Calculated properties

| formula | space group | system | theory | result |
|---|---|---|---|---|
| monoclinic ordered Rb0.5K0.5TlBr0.5Cl1.5 | Pm, monoclinic | - | PET-MAD-S 1.6 (machine-learned potential) | shear modulus (Hill average) 7.57 GPa; Young's modulus (Hill average) 19.88 GPa; highest zone-centre vibration of the computed cell 142.9 cm⁻¹; energy of mixing from RbKTl2Cl4 and RbKTl2Br4 in the P2/m structure 1.645 meV/atom; Poisson's ratio (Hill average) 0.313; longitudinal speed of sound in a polycrystal 2.541 km/s |
| LaAuZn2Si | Imm2 | - | PET-OMat-S (machine-learned potential) | lowest optical phonon at the zone centre (negative if imaginary) 62.34 cm⁻¹ |
| stannite copper zinc germanium sulfide | - | - | vdW-DF-cx | volume 18.9 Å³ per atom |
| orthorhombic ordered In0.75Al0.25Sb0.25As0.75 | Pmm2, orthorhombic | at 2 GPa | CAM-B3LYP | calculated smallest direct gap 2.890 eV |